[HSE06@PBE] GaSbBr6, sheet, +3% biaxial strain in its plane: CBM depth below vacuum = 4.33 eV
[LDA] ordered Cd0.75Zn0.25Cl2, free-standing 2D crystal: CBM depth below vacuum = 3.90 eV
[HSE06] MoS2, sheet: CBM depth below vacuum = 4.00 eV
[r2SCAN] Cl1 Hf1 I1 P2 Zr1, free-standing 2D crystal: CBM depth below vacuum = 4.44 eV
[LDA] antimony sulfide (Sb2S3), free-standing 2D crystal, -2% in-plane uniaxial strain perpendicular to the shortest lattice vector: CBM depth below vacuum = 4.52 eV
[PBE] GaAlO3, sheet (remark: doubtful): CBM depth below vacuum = 7.00 eV
[r2SCAN] PbO, sheet, on the lattice of SnO: CBM depth below vacuum = 1.54 eV
[r2SCAN+rVV10] GST124 (GeSb2Te4), free-standing 2D crystal (remark: doubtful): CBM depth below vacuum = 4.16 eV
[HSE06@PBE] WSeTe, sheet, -1.2% biaxial strain in its plane: CBM depth below vacuum = 3.08 eV
[HSEsol] zirconium disulfide (ZrS2), free-standing 2D crystal, constrained to the PtS2 lattice: CBM depth below vacuum = 5.26 eV
[HSE06@PBE] Ag1 Bi1 Cl4, free-standing 2D crystal, +4% uniaxial strain along the shortest lattice vector: CBM depth below vacuum = 4.56 eV
[PBE] SnO, sheet: CBM depth below vacuum = 2.41 eV
[PBEsol] HfZrSe4, sheet, +1.5% uniaxial strain along a shortest lattice vector: CBM depth below vacuum = 5.15 eV
[PBEsol] Ga1 In3 Se2 Te2, free-standing 2D crystal, +2% in-plane uniaxial strain perpendicular to the shortest lattice vector, other dimensions fixed: CBM depth below vacuum = 4.42 eV
[SCAN] YGe2SbS5, sheet (remark: doubtful): CBM depth below vacuum = 4.71 eV
[revPBE] HfZrSiGeTe8, sheet (remark: doubtful): CBM depth below vacuum = 3.88 eV